formula, space group, case, theory, remark, result
lithium niobate (LiNbO₃), R3c, "LiNbO₃-type phase, biaxial tension in (112̄0), εxx = εyy, σzz = 0, z normal to the plane", r2SCAN meta-GGA, -, through-thickness strain at 0.8% equibiaxial strain -0.5 %; through-thickness strain at 2% equibiaxial strain -1.2 %; through-thickness strain at 4% equibiaxial strain -2.2 %; through-thickness strain at 6% equibiaxial strain -3.0 %
reactant complex of the gas-phase abstraction Ta((CH3)3CN)(N(CH3)2)3 + CH3 → Ta((CH3)3CN)(CH3NCH2)(N(CH3)2)2 + CH4, -, 2S+1 = 2, ωB97M-V//ωB97X-D3(BJ), not checked against measurements, enthalpy change from the free reactants at 298 K -4.7 kJ mol⁻¹
α-quartz silica, -, "Li–B defect pair (Liᵢ–B(Si)), charge +1, spin 1/2, about C1 symmetry, nucleus: O with 2 Si at 1.60 to 1.62 Å, 2.61 Å from the atom with the most spin", PBEsol on HSE06 geometries, -, ¹⁷O isotropic hyperfine coupling constant -2.31 MHz; ¹⁷O dipolar hyperfine coupling T (A∥ = a_iso + 2T) -7.57 MHz; e²qQ/h for ¹⁷O -4.68 MHz; Voronoi spin population of the atom 0.044 electrons
monoclinic hafnium oxide, -, "N–Ba defect pair (N(O)–Ba(Hf)), most stable geometry for each charge state", DD-r2SCAN, not checked against measurements, "ΔV_rel (q = -1, EF = EV) 19.5 Å3; V_rel (q = -1, EF = CBM) 18.2 Å3; gradient of formation energy against tensile biaxial strain, (001) plane, charge -1, p-type limit (EF at VBM) -342 meV/%; ∂E_form/∂ε for [100] uniaxial loading with free lateral relaxation, tensile strain positive, charge -1, Fermi energy at the VBM -99 meV/%"
clean Si₀.₅Ge₀.₅(001)-(2×1) with ain-plane = a_Si (ε = −2.0%), -, "reaction N (adatom) + Si (top layer) → N (top layer) + Si (adatom) (an adatom's exchange into the top layer), 2.36 nm² slab cell", HSE06-D3(BJ)//r2SCAN+rVV10, "not checked against measurements; a bare dimer is flat rather than buckled in some state; may be too high, as neighbouring dimers tilt alike at a saddle; one random arrangement of the alloy", activation barrier from an intermediate 1.27 eV; reverse barrier from an intermediate 0.71 eV
amorphous phase of In-Ga-Zn-O with 1:3:2 cation stoichiometry, -, "Ga atom (bonded to 5 O; 3.35 Å from the defect) at an O vacancy holding two H (charge +2; as one H on metal and a hydroxyl; the missing O was bonded to 1 Ga and 3 Zn; nearest metals Zn at 1.8 Å, Zn at 1.9 Å, Ga at 2.2 Å, Zn at 2.9 Å and Ga at 3.3 Å)", HSE06 on r2SCAN geometries, "such values missed their lab check; a learned potential made the glass; the sign means little, as η is near 1", quadrupole interaction constant C_Q of the ⁷¹Ga nucleus 8.1 MHz
gaseous CrCp(CO)(NO)⁺, -, cation of: carbonyl(cyclopentadienyl)(nitrosyl)chromium, ωB97M-V//ωB97X-D3(BJ), a ground state's spin is unsure; spin-contaminated, multiplicity of the most stable spin state 2
an adatom of Si on free-standing monolayer WSi2N4, -, -, HSE06 hybrid DFT, such values missed their lab check, (+/0) defect level above the top of the valence band 0.44 eV; (+/0) defect level below the bottom of the conduction band 2.19 eV; ε(+1/0) vs. vacuum -5.04 eV; (0/-) defect level above the top of the valence band 2.17 eV; (0/-) defect level below the bottom of the conduction band 0.46 eV; ε(0/-1) vs. vacuum -3.31 eV
"bare InP(110) following chlorine adsorption, 2.7 × 10¹⁴ cm⁻² Cl added", -, "reaction HCl(g) → Cl(surface) + 1/2 H2(g), lateral cell area of 1.47 nm²", HSE06//r2SCAN+rVV10, "r2SCAN+rVV10 missed its lab check on metals; a rebuilt layer, which a real surface needn't reach", "cumulative average reaction energy up to this coverage, starting from zero -0.83 eV"
a-In-Zn-O (cation ratio In:Zn = 1:3), -, "Zn atom (bonded to 4 O; 3.39 Å from the defect) at an O vacancy (charge 0; the missing O was bonded to 4 Zn; nearest metals Zn at 1.2 Å, Zn at 1.5 Å, Zn at 2.6 Å, Zn at 3.0 Å and Zn at 3.0 Å)", r2SCAN meta-GGA, not checked against measurements; a learned potential made the glass; it may ionize in a larger cell; includes a lasting rearrangement of the glass; with the core hole its sign may differ, initial-state Zn 1s core-level binding energy shift relative to the Zn average in the defect-free film 0.17 eV; defect-induced initial-state shift in the Zn 1s binding energy of the same atom 0.48 eV
interstitial O near the interface of amorphous Al2O3 on bixbyite In2O3(001), -, "2.7 Å into the amorphous Al2O3 from interface 2, bonded to 1 Al + 1 In + 1 O at charge +2, bonded to 2 Al + 2 In at charge -2", r2SCAN meta-GGA, one site in one model; the glass itself may hold the carrier; not converged with the cell's size; its depth differs with its charge; the same calculation in HSE06 missed its lab check, thermodynamic charge transition level ε(+2/0) above the valence-band maximum of bixbyite In₂O₃ 0.54 eV
clean C54-TiSi₂(001), -, "C atom (bonded to 3 H and F) of intact adsorbed CH3F, adsorbed at an areal density of 0.64/nm²", r2SCAN on r2SCAN+rVV10 geometries, "the thin slab distorts; the surface is metastable, as it has a lower form", "atoms-in-molecules (AIM) charge on C in the ground state 0.41 e; Q_Bader of C (final state, incl. core-hole charge) -0.69 e; extra electrons in the adsorbate's Bader volumes with the core hole relative to the ground state (overestimate of charge transfer) 0.71"
fluorite calcium fluoride, -, "Ge at an interstitial site (Geᵢ), most stable configuration on the diffusion path", HSE06 hybrid DFT, not checked against measurements, "P_min (q = 0), lowest principal value of the elastic dipole tensor Pij (P > 0 for expansion) 18.5 eV; intermediate eigenvalue of the elastic dipole tensor in charge state 0 (positive for lattice expansion) 18.5 eV; largest eigenvalue of the defect force-dipole tensor at charge 0 (positive when the defect expands the lattice) 19.1 eV"
the reaction MoCl4* + SiI3* → MoCl3* + SiClI3* on Si-terminated hexagonal MoSi2(10-11), -, -, harmonic transition-state theory on RPBE//rev-vdW-DF2, "the surface itself rearranges; a lower path, on which other bonds change too, may exist", "log₁₀(k_−1/s⁻¹), reverse step, per site with θ = 1 for each reacting adsorbate, T = 300 °C -0.1"
a shorted capacitor of polar (Pca21) ZrO2 (001) between W(110) electrodes, -, "8 cation planes thick, bcc W strained to fit the film, abrupt single-domain model, polarization counted from cubic fluorite, with 1/2 O removed and 1/2 N added for each outermost cation at its top interface, polarized toward the top interface, planes counted from the interface that the polarization points away from", r2SCAN+rVV10, not checked against measurements, out-of-plane polar offset Δz(cation–anion) at cation plane 2 0.25 Å; out-of-plane polar offset Δz(cation–anion) at cation plane 3 0.27 Å; out-of-plane polar offset Δz(cation–anion) at cation plane 4 0.27 Å; out-of-plane polar offset Δz(cation–anion) at cation plane 5 0.28 Å; out-of-plane polar offset Δz(cation–anion) at cation plane 6 0.28 Å; out-of-plane polar offset Δz(cation–anion) at cation plane 7 0.28 Å
sublimation Al2(C17H32N3)2(OMe)2(Me)2(s) → Al2(C17H32N3)2(OMe)2(Me)2(g) (C17H32N3 has SMILES CCN(CC)C(=NC1CCCCC1)[N-]C1CCCCC1), -, "molecular solid, C2/c, 2 f.u. per primitive cell", PBE0-D4//rev-vdW-DF2, the same calculation in rev-vdW-DF2 missed its lab check on differences between like compounds, magnitude of the static lattice energy (vibrations neglected) 169.3 kJ mol⁻¹; heat of sublimation at 298 K 169.2 kJ mol⁻¹; D4 dispersion contribution to the static sublimation energy 207.2 kJ mol⁻¹
hydroxyl-covered monoclinic ZrO₂(1̄11) with a bridging OH density of 4.5 × 10¹⁴ cm⁻², -, "F atom (bonded to C; one of 2 alike) of intact adsorbed hexafluorobutadiene, adsorbed at an areal density of 0.75/nm²", r2SCAN on r2SCAN+rVV10 geometries, -, "atoms-in-molecules (AIM) charge on F in the ground state -0.66 e; Q_Bader of F (final state, incl. core-hole charge) 0.07 e; extra electrons in the adsorbate's Bader volumes with the core hole relative to the ground state (overestimate of charge transfer) 0.17"
bulk GaP (F-43m) in which 1.56% of the gallium sites are occupied by tin (impurity density 3.9×10²⁰ cm⁻³), -, "periodic charge-neutral doping, pristine r2SCAN lattice constants, SOC not included", TASK on r2SCAN geometries, not checked against measurements, calculated undoped band-gap energy Eg0 2.368 eV
Mo(110)/wz-Al₀.₆₇Sc₀.₃₃N(0001)/Mo(110) heterostructure under short-circuit conditions, -, "8 cation planes thick, ordered alloy with zigzag chains of the rarer cation, bcc Mo strained to fit the film, abrupt single-domain model, with 1 N removed and 1 O added for each outermost cation at its top interface, at the top electrode", PBEsol on r2SCAN+rVV10 geometries, the same calculation in r2SCAN+rVV10 missed its lab check; includes any change in the interface's bonding, change in the interfacial barrier EC − EF on ferroelectric switching (P away from minus toward the electrode) 0.11 eV
the aqueous oxidation of the Si-Si bond of SiHF2-SiH3 (a cluster model of silicon) by H2O2 with NH3, -, "3 further explicit waters, etchant at 1 mol/L, its parts already together, multistep oxidation", PBE0-D3(BJ)/SMD//B3LYP-D4, this method missed its lab check, "ΔG of the reactant complex vs. separated reactants (25 °C) 25.6 kJ mol⁻¹; activation free energy ΔG‡ from the isolated reactants to TS1 at 25 °C (H transfer with formation of the Si-O bond) 32.0 kJ mol⁻¹; free energy ΔG of the reaction intermediate referenced to infinitely separated reactants (adduct, 25 °C) -11.2 kJ mol⁻¹; free energy of the second transition state (Si–O bond forming, Si–Si and O–O bonds breaking, hydrogen transfer) with respect to the isolated reactants at 25 °C 9.1 kJ mol⁻¹; free energy of the product complex with respect to the isolated reactants at 25 °C -538.0 kJ mol⁻¹"
monoclinic gallium oxide, -, "vacancy–Li defect pair (V(O)–Li(Ga)), charge +2, spin 1, on the Ga site with 4 O at a mean 1.84 Å and the O site with 3 Ga at a mean 1.91 Å, about Cs symmetry, nucleus: O with 1 Li at 1.84 Å and 2 Ga at 1.89 to 2.02 Å, with the most spin, mean of 2 alike", HSE06 hybrid DFT, -, integrated p spin density inside the atomic PAW sphere 0.652 electrons
Cu₂Al₃, P3̄m1, "O at an interstitial site (Oᵢ), with one Cu atom displaced off-site", r2SCAN meta-GGA, not checked against measurements; a lower pair with a displaced host atom isn't counted, "formation energy relative to the most stable O site in the extreme Cu-rich limit, where a native defect has zero formation energy 0.00 eV; formation energy relative to the most stable O site in the extreme Al-rich limit, where a native defect has zero formation energy 0.31 eV; ΔEf relative to the most stable O site (midpoint chemical potentials) 0.08 eV"
magnesium oxide (MgO), -, "vacancy–Ti defect pair (V(O)–Ti(Mg)), charge 0, spin 1, about C4v symmetry, nucleus: O with 5 Mg at 2.08 to 2.10 Å and 1 Ti at 2.27 Å, 2.27 Å from the atom with the most spin", r2SCAN on HSE06 geometries, -, e²qQ/h for ¹⁷O -0.37 MHz; Voronoi spin population of the atom 0.033 electrons
WS₂ (6 layers) in stacking configuration AbA→BcB→CaC→AbA→CaC→BcB, -, "stacking written from the bottom layer up, anion sites capitalized", DFT-LDA, not checked against measurements, interlayer distance between the facing atomic planes of layers 1 and 2 from the bottom 2.934 Å; interlayer distance between the facing atomic planes of layers 2 and 3 from the bottom 2.940 Å; interlayer distance between the facing atomic planes of layers 3 and 4 from the bottom 2.942 Å; interlayer distance between the facing atomic planes of layers 4 and 5 from the bottom 2.941 Å; interlayer distance between the facing atomic planes of layers 5 and 6 from the bottom 2.934 Å